formula, case, theory, remark, "log10 of the net rate per site in s⁻¹, ignoring competing reactions (150 °C)", "log10 of the net rate per site in s⁻¹, ignoring competing reactions (250 °C)", "log10 of the net rate per site in s⁻¹, ignoring competing reactions (350 °C)"
amorphous SiO2 with 4.1 OH per nm², "reaction [CHO2]* + Ru(tmm)(CO)3 → [CHO2]Ru(tmm)(CO)2* + CO (Ru(tmm)(CO)3 = tricarbonyl(trimethylenemethane)ruthenium) at a full inhibitor layer of HCOOH (bound by HCOOH + OH* → CHO2* + H2O; 4.1 per nm²), less one molecule per cell,, 1.45 nm² cell, gas at 10 Pa", transition-state theory on r2SCAN+rVV10, not checked against measurements; an unconfirmed saddle; one patch of a glass that a learned potential made; the slab has a lower form; with estimated vibrations, -15.9, -13.2, -11.3